Calculated properties

Formula  Symmetry  Case  Theory  Result
Np₂Se₅  P4₂/nmc  (1 0 0) slab, top layer Se, then Np₂Se₃  DFT (r2SCAN)  outer atoms move out from slab middle (Se) -0.34 Å
ordered SbTe₀.₅Se₂.₅  Cmcm  (1 0 0) slab, top layer Sb₂TeSe₅, then Sb₂TeSe₅  r2SCAN+rVV10  outer atoms move out from slab middle (Sb) -0.16 Å; outer atoms move out from slab middle (Te) -0.28 Å
B₂Co₂Y  I4/mmm  (1 0 1) slab, top layer B, then Co  DFT (r2SCAN)  outer atoms move out from slab middle (B) -0.13 Å
B₆TaV₄  Cmmm  (1 3 1) slab, top layer B, then VB₂  DFT (r2SCAN)  outer atoms move out from slab middle (B) -0.04 Å
Ba₂CrO₅  C2/m  (0 0 1) slab, top layer O, then CrO  DFT (r2SCAN)  outer atoms move out from slab middle (O) -0.31 Å
Al₄FeGe₂Y₂  I4/mmm  (0 0 1) slab, top layer Y, then Ge  DFT (r2SCAN)  outer atoms move out from slab middle (Y) -0.14 Å
PtTaTe₅  Cmcm  (0 1 0) slab, top layer Te, then 2 Te  r2SCAN+rVV10  outer atoms move out from slab middle (Te) -0.01 Å
Ba₂CuO₈P₂  C2/m  (0 0 1) slab, top layer O, then O and Ba  DFT (r2SCAN)  outer atoms move out from slab middle (O) -0.04 Å
Ca₅Ga₃  I4/mcm  (1 0 1) slab, top layer a half-occupied layer of Ca, then Ca and Ga  DFT (r2SCAN)  outer atoms move out from slab middle (Ca) -0.18 Å
LiPd₂Tl  I4/mmm  (1 1 2) slab, top layer LiPd₂Tl, then LiPd₂Tl  DFT (r2SCAN)  outer atoms move out from slab middle (Pd) -0.20 Å; outer atoms move out from slab middle (Li) 0.12 Å; outer atoms move out from slab middle (Tl) 0.16 Å
rutile niobium dioxide  -  (1 1 0) slab, top layer O, then Nb₂O₂  DFT (r2SCAN)  outer atoms move out from slab middle (O) -0.17 Å
Zr3Co  Cmcm  (021) surface, ending in Zr over ZrCo  DFT (r2SCAN)  outer atoms move out from slab middle (Zr) -0.38 Å
In3TeSe3  R-3  (11-23) surface, ending in 2 Se over Se  r2SCAN+rVV10  outer atoms move out from slab middle (Se) 0.20 Å
FeO₈P₂Sn  P2₁/m  (0 0 1) slab, top layer O, then P  r2SCAN+U  outer atoms move out from slab middle (O) 0.01 Å
C₃Cr₂Sm₂  C2/m  (0 0 1) slab, top layer Sm, then C  DFT (r2SCAN)  outer atoms move out from slab middle (Sm) -0.06 Å
MgZn3Ga2  Immm  (011) surface, ending in Zn over Mg  DFT (r2SCAN)  outer atoms move out from slab middle (Zn) -0.86 Å
InNi₂Sc₂  P4/mbm  (1 0 0) slab, top layer Sc, then Ni  DFT (r2SCAN)  outer atoms move out from slab middle (Sc) -0.17 Å
Al₂ErGe₂  P-3m1  (0001) slab, top layer Al, then Ge  DFT (r2SCAN)  outer atoms move out from slab middle (Al) -0.11 Å
Mo₂VW  Fm-3m  (1 1 0) slab, top layer Mo2VW, then Mo2VW  DFT (r2SCAN)  outer atoms move out from slab middle (V) -0.12 Å; outer atoms move out from slab middle (W) -0.10 Å; outer atoms move out from slab middle (Mo) -0.03 Å
half-Heusler DyPtSb  -  (1 1 0) slab, top layer DyPtSb, then DyPtSb  DFT (r2SCAN)  outer atoms move out from slab middle (Dy) -0.03 Å; outer atoms move out from slab middle (Pt) -0.22 Å; outer atoms move out from slab middle (Sb) 0.14 Å
Cd₂Mn₃O₈  C2/m  (1 1 0) slab, top layer O, then O and Cd  r2SCAN+U  outer atoms move out from slab middle (O) -0.06 Å
BaGa₂Se₄  Cccm  (0 1 1) slab, top layer 2 Se, then BaGa₂  r2SCAN+rVV10  outer atoms move out from slab middle (Se) 0.05 Å
Ru2TiGe  Fm-3m  (100) surface, ending in half a plane of Ru over TiGe  DFT (r2SCAN)  outer atoms move out from slab middle (Ru) -0.24 Å
InMg₂N  P6₃/mmc  (10-11) slab, top layer a half-occupied layer of N, then In  DFT (r2SCAN)  outer atoms move out from slab middle (N) -1.89 Å